DFT results

Task: estimate the r2SCAN result for CsRbCu₂S₄ (space group C2/m) (2/2 superlattice).
Answer: average distance from Cs to its 8 nearest neighbors 3.589 angstrom and average distance from Rb to its 8 nearest neighbors 3.572 angstrom